Calculated properties

Within HSE, Ag2AlFeCl6I2 (P1, No. 1) (FM) is found to have a largest atomic spin magnetic moment of 3.959 Bohr magnetons.
Within GGA-PBEsol, Pr2Zr2O5S2 (I4/mmm, No. 139) (-1.5% (001) biaxial strain) is found to have a largest atomic spin magnetic moment of 1.893 Bohr magnetons, a strain-induced change in total energy of 4.966 meV per atom and a mean biaxial stress (tension positive) of -2.988 GPa.
CrSb2Se6 (R3, No. 146) was studied in sX-LDA, where its largest atomic spin magnetic moment equals 3.585 Bohr magnetons.
Within GGA-PBEsol, FeZnZr2O6 (R3) is found to have a largest atomic spin magnetic moment of 3.495 Bohr magnetons.
Within sX-LDA, HfZrMoTiO8 (P222, No. 16) (uniaxial [010] strain of +1.6%, laterally clamped) is found to have a largest atomic spin magnetic moment of 1.777 Bohr magnetons.
LiFeBr2I2 (C2, No. 5) (+1.5% (001) biaxial strain) was studied in r²SCAN, where its largest atomic spin magnetic moment equals 3.804 Bohr magnetons, its strain-induced change in total energy equals 0.747 meV per atom and its mean biaxial stress (tension positive) equals 0.212 GPa.
Within HISS, Rb3MnCl5 (I4/mcm) (on the lattice of Cs3MnCl5) is found to have a largest atomic spin magnetic moment of 4.521 Bohr magnetons.
Within WC, Hf3ZrCu4 (P4/mmm, No. 123) (remark: doubtful) is found to have a largest atomic spin magnetic moment of 0.195 Bohr magnetons.